r2SCAN+U gives tetragonal Bi2MnO4 in P4/ncc, tetragonal a bulk modulus of 34 GPa. r2SCAN meta-GGA gives hexagonal La2AuSi3 in P-6m2, hexagonal a bulk modulus of 90 GPa. r2SCAN+rVV10 gives rhombohedral RbPd2Te3 in R-3m, rhombohedral a bulk modulus of 26 GPa. r2SCAN meta-GGA predicts that BeSiB2N4 in I-4 has a bulk modulus of 310 GPa.